Computed values

Task: estimate the HSE06 on r²SCAN geometries result for an additional silver atom in the amorphous Na₂Si₂O₅ matrix (charge +2, Fermi level at mid-gap, mean over cells' lowest sites) (remark: not checked against measurements; a learned potential made the glass).
Answer: E_sol (ref. free Ag atom) 1.20 eV

Task: estimate the r²SCAN+rVV10 on r²SCAN geometries result for an extra Ru atom in H-free amorphous silicon oxycarbide with 9% C (charge 0, mean over cells' lowest sites) (remark: not checked against measurements; the glass is a bond-switching model).
Answer: dissolution energy relative to bulk Ru 3.35 eV and E_sol (ref. free Ru atom) -3.32 eV

Task: estimate the RPBE on rescaled r²SCAN geometries result for Sᵢ in Pd (palladium) (space group Fm3̄m) (most stable site, S next to 6 Pd, S taken from H2S with release of H2) (remark: not checked against measurements; run without spin, though r2SCAN would give the crystal moments).
Answer: solution energy E_sol excluding zero-point energy 0.57 eV and solution energy with zero-point vibrational energy (ZPVE) evaluated at the r2SCAN level 0.52 eV

Q: What does PBEsol on r²SCAN geometries give for Li_Cu in CuAl₂ (copper dialuminide) (space group I4/mcm) (remark: not checked against measurements)?
A: The dissolution energy of Li with elemental bulk Li and Cu as reference states is 0.65 eV.

Task: estimate the optB86b-vdW on r²SCAN geometries result for Co on C's site in Ta2C (space group P-3m1) (rich limits set by the pure elements or spontaneous vacancies, ignoring other compounds) (remark: not checked against measurements).
Answer: solution energy of Co under Ta-rich conditions, relative to bulk Co 3.62 eV and solution energy of Co under C-rich conditions, relative to bulk Co 5.61 eV

Task: estimate the PBEsol on r²SCAN geometries result for Mn on C's site in TaC (space group Fm-3m) (rich limits set by the pure elements or spontaneous vacancies, ignoring other compounds) (remark: not checked against measurements).
Answer: solution energy of Mn under Ta-rich conditions, relative to bulk Mn 4.43 eV and solution energy of Mn under C-rich conditions, relative to bulk Mn 4.86 eV

Q: What does rev-vdW-DF2 on r²SCAN+rVV10 geometries give for one NO molecule in a-SiCN:H with 21 at.% H (modeled as Si₄₆N₃₂C₂₆H₂₈) (at one cell's lowest site, centred 2.27 Å from the nearest atom of the undisturbed glass, closest contact N to H 2.18 Å) (remark: not checked against measurements; the glass is a bond-switching model; the search can miss sites where the gas takes an electron or reacts; for the intact gas, which may also react with the glass; the gas is partly an ion, which semilocal DFT favours; another electronic state may be lower)?
A: The ΔE_sol (free gas → dissolved state, negative if exothermic) is -0.62 eV.

Q: What does r²SCAN on r²SCAN+rVV10 geometries give for one He atom in amorphous Al₂O₃ network (at one cell's lowest site, centred 2.54 Å from the nearest atom of the undisturbed glass, closest contact He to O 2.58 Å) (remark: not checked against measurements; a learned potential made the glass)?
A: The ΔE_sol (free gas → dissolved state, negative if exothermic) is 0.17 eV.

Q: What does PBEsol on rescaled r²SCAN geometries give for oxygen trapped by the titanium vacancy in TiB₂ (titanium diboride) (space group P6/mmm) (O next to 2 B, including the vacancy's formation, O taken from O2 gas, removed Ti referred to the pure element) (remark: not checked against measurements)?
A: The solution energy E_sol excluding zero-point energy is 5.86 eV and the solution energy with zero-point vibrational energy (ZPVE) evaluated at the r2SCAN level is 5.91 eV.

Q: What does r²SCAN+rVV10 give for one He atom in amorphous SiC:H with a hydrogen content of 42 at.% (simulation cell Si₄₀C₄₄H₆₀) (at one cell's lowest site, centred 2.12 Å from the nearest atom of the undisturbed glass, closest contact He to H 2.13 Å) (remark: not checked against measurements; the glass is a bond-switching model)?
A: The ΔE_sol (free gas → dissolved state, negative if exothermic) is 0.03 eV and the zero-point vibrational energy (ZPVE) correction to the solution energy is 0.03 eV.

Task: estimate the PBEsol on rescaled RPBE geometries result for interstitial N in Fe (space group Im-3m) (ferromagnetic, most stable site, N next to 6 Fe, N taken from N2 gas) (remark: the same calculation in RPBE missed its lab check on heats of solution).
Answer: solution energy E_sol excluding zero-point energy -0.02 eV and ZPE-corrected solution energy (ZPE from RPBE) 0.00 eV

Q: What does PBEsol on r²SCAN geometries give for an extra Cu atom in amorphous Ge2As3Se5 (charge -1, Fermi level at mid-gap, mean over cells' lowest sites) (remark: not checked against measurements; a learned potential made the glass; the guest binds to a flaw of the glass in some cells; the glass settled further in some cells)?
A: The dissolution energy relative to bulk Cu is 0.42 eV and the E_sol (ref. free Cu atom) is -3.66 eV.